Calculated properties

r²SCAN+rVV10 run on α-cristobalite SiO2(101) at a hydroxyl coverage of 4.9 nm⁻² (one OH per silanol Si), reaction O-Si(SiCl3)Cl(OH)* + H2O → O-Si(SiCl3)(OH)2* + HCl (co-reactant's ligand exchange; following O-H* + Si2Cl6 → O-Si(SiCl3)Cl2* + HCl and then O-Si(SiCl3)Cl2* + H2O → O-Si(SiCl3)Cl(OH)* + HCl; the grafted Si is bonded to one O of the surface; SiCl3 = trichlorosilyl), 1.63 nm² cell (remark: this method missed its lab check on barriers; a higher saddle may lie on the way; a lower path may exist) finished: activation barrier (from the adsorbed state) = 1.13 eV, transition-state energy (relative to the separated reactants) = 0.34 eV, reverse barrier (from the adsorbed products) = 0.83 eV